First-principles data

| Compound | Method | Result |
|---|---|---|
| ruthenium atom replacing tungsten in a free-standing 2H-WSe2 monolayer | HSE06 | thermodynamically stable charge state with the Fermi level at mid-gap 0.00 e; highest stable charge state 1 e; minimum stable charge state -1 e |
| fluorine adatom on a free-standing trigonal-prismatic (2H) MoTe2 monolayer | rev-vdW-DF2 | thermodynamically stable charge state with the Fermi level at mid-gap -1 e |
| vacancy of N beside a vacancy of N in free-standing monolayer h-BN | r2SCAN+rVV10 | thermodynamically stable charge state with the Fermi level at mid-gap 0.00 e |
| indium atom replacing molybdenum in a free-standing 2H-MoS2 monolayer | dielectric-dependent range-separated hybrid r2SCAN | thermodynamically stable charge state with the Fermi level at mid-gap 0.00 e; highest stable charge state 1 e; minimum stable charge state -2 e |
| an adatom of Hf on free-standing monolayer 2H-WS2 | rev-vdW-DF2 | thermodynamically stable charge state with the Fermi level at mid-gap 1 e |
| tungsten ad-atom on a free-standing WSi2N4 sheet one layer thick | dielectric-dependent range-separated hybrid r2SCAN | thermodynamically stable charge state with the Fermi level at mid-gap 0.00 e; highest stable charge state 1 e; minimum stable charge state -1 e |
| substitutional Mn on the Zr site in freestanding 1T-ZrSe2 monolayer | rev-vdW-DF2 | thermodynamically stable charge state with the Fermi level at mid-gap 0.00 e |
| vacancy on the Se site of free-standing puckered single-layer SnSe | rev-vdW-DF2 | thermodynamically stable charge state with the Fermi level at mid-gap 0.00 e |